Calculated properties

* Nb3B2 (space group P4/mbm, no. 127), substitutional Se impurity at the B site, on 1 of 12 sublattice sites: DFT (PBEsol) substitution energy 1.4 eV
* ScGeTe3 (space group P21/m, no. 11), sheet, 2 monolayers: DFT-LDA work function 5.5 eV
* (11-20) SrPtO3 surface (space group R-3, no. 148), t_film = 11.1 Å: MS1 (remark: doubtful: it includes the strain energy of another functional's geometry) surface energy 0.9 J/m²
* Rb2Sn2O3 (space group R-3m, no. 166), neutral Sn-site vacancy, supercell size: 28 atoms: r2SCAN meta-GGA (remark: doubtful: the moment doesn't fit the electron count, so bands are partly filled on this k-mesh) net spin moment of the cell 1.482 μB, largest spin moment on one atom 0.107 μB
* Cs2GeCl4Br2 (space group I4/mmm, no. 139): SCAN+rVV10 (remark: doubtful) hole mass (harmonic mean over directions) 1.786 m_e
* (1 0 0) perovskite NaOsO3 surface, t_film = 8.0 Å: DFT (PBEsol) surface energy 1.3 J/m²
* Zn3S2Se (space group P63mc, no. 186), neutral interstitial Zn, supercell size: 48 atoms: HSE06 hybrid DFT theoretical widest gap near the Fermi level 0.941 eV, theoretical gap between filled and empty levels 0.750 eV
* Rb3FeO3 (space group C2/m, no. 12), substitutional Ni impurity at the Fe site, on 1 of 4 sublattice sites: r2SCAN meta-GGA substitution energy 2.0 eV
* YSc2RhAl3Si2 (space group Amm2, no. 38): r2SCAN meta-GGA density of states within about 0.4 eV of the Fermi level 0.317 states/eV per atom
* CaZnPtGe2 (space group I-4m2, no. 119), substitutional Ti impurity at the Ca site, on 1 of 5 sublattice sites: PET-OMAD-S (machine-learned potential) substitution energy 2.0 eV
* Nb7ReRh8 (space group I4/mmm), middle pair: HSE06 hybrid DFT density of states within about 0.4 eV of the Fermi level 0.585 states/eV per atom
* Ti3AlN2 MAX phase, substitutional Bi impurity at the Ti site (6-fold site), on 1 of 24 sublattice sites: SevenNet-0 (machine-learned potential) substitution energy 7.7 eV
* ordered In0.25Ga0.25Al0.5Sb (space group I-4, no. 82), substitutional Si impurity at the In site, on 1 of 5 sublattice sites: PBEsol+D3(BJ) theoretical widest gap near the Fermi level 0.444 eV, theoretical gap between filled and empty levels 0.000 eV
* WSnS4 (space group P-3m1, no. 164), substitutional P impurity at the S site (site 3 of 4), on 1 of 24 sublattice sites: r2SCAN+rVV10 (remark: doubtful) net spin moment of the cell 0.360 μB, largest spin moment on one atom 0.092 μB
* Ru2Rh3Co5 (space group P3m1, no. 156): PBEsol+DMFT largest lasting moment of a d shell in the paramagnet 0.973 μB, largest instantaneous moment of a d shell 1.713 μB
* ordered CuSi0.5Ge0.5O3 (space group Pmm2, no. 25): DFT-LDA density of states within about 0.4 eV of the Fermi level 0.405 states/eV per atom
* Mg3Pd2Ag3 (space group P-62m): DFT (PBEsol) elastic constant C33 104.0 GPa, elastic constant C44 38.29 GPa, Poisson's ratio (Hill average) 0.337, longitudinal speed of sound in a polycrystal 4.218 km/s, transverse speed of sound in a polycrystal 2.092 km/s, elastic Debye temperature 273.0 K
* (1 0 0) Sr2Pt4Si3 surface (space group I-4m2, no. 119), t_film = 4.1 Å: HSEsol theoretical band gap 0.0 eV
* HfNb2AlC2 (space group P63/mmc, no. 194): PET-OMat-S (machine-learned potential) energy of formation -0.7 eV per atom
* AuAg2SiSe4 (space group I-42m, no. 121): r2SCAN+SOC density of states within about 0.2 eV of the Fermi level 0.649 states/eV per atom
* (11-20) Tl3AsSe3 surface (space group R3m, no. 160), t_film = 4.9 Å: HSE06@PBE theoretical band gap 2.4 eV [experiment: bulk Tl3AsSe3 (R3m): band gap = 1.3 eV]
* Sn3Si5 (space group Pmm2), neutral F interstitial, 32-atom cell: r2SCAN meta-GGA theoretical gap between filled and empty levels 0.000 eV
* VW, (001) film, about 9 Å thick ({110} on the underlying cubic axes), with Ti for the outermost V: DFT (PBEsol) work function 4.9 eV
* ordered RuCl2.5I0.5 (space group Amm2, no. 38), substitutional Pt impurity at the Ru site, on 1 of 8 sublattice sites: DFT (PBEsol) density of states within about 0.4 eV of the Fermi level 0.623 states/eV per atom
* ordered Ga0.25Al0.75P0.5Sb0.5 (space group Amm2, no. 38), substitutional Pb impurity at the Ga site, on 1 of 4 sublattice sites: HSE06 hybrid DFT (remark: doubtful: it includes the strain energy of another functional's geometry) substitution energy 1.7 eV
* CaPtIn5 (space group P4/mmm, no. 123), substitutional Co impurity at the Pt site, on 1 of 4 sublattice sites: r2SCAN+rVV10 substitution energy 1.8 eV
* (1 1 0) ordered Cd0.5Zn0.5S surface (space group Pna21, no. 33), t_film = 10.3 Å: HSE06 hybrid DFT electron affinity 3.8 eV
* Ba8Pt2Pd3 (space group C2/m, no. 12), neutral Pd on the Pt site, supercell size: 26 atoms: HISS density of states within about 0.4 eV of the Fermi level 0.451 states/eV per atom
* K2CdSiTe4, (100) film, about 13 Å thick (on the ordered crystal's own axes), with S for the outermost Te: HSE12s electron affinity 3.3 eV
* Rb3KAu2Sb2 (space group Pm), neutral Rb vacancy (site 3 of 3), 32-atom cell: r2SCAN meta-GGA net spin moment of the cell 1 μB, largest spin moment on one atom 0.072 μB
* (1 0 0) Y4CoAg surface (space group C2/c, no. 15), t_film = 8.1 Å: r2SCAN meta-GGA (remark: doubtful: the cells may differ in a second way, such as a distortion that only some of them made, so their differences needn't come from the stated change) work function 3.1 eV
* Zr3TaSe8, substitutional P impurity at the Se site (site 4 of 4) in a sheet, x_P = 4.17%: DFT (PBEsol) density of states within about 0.4 eV of the Fermi level 0.285 states/eV per atom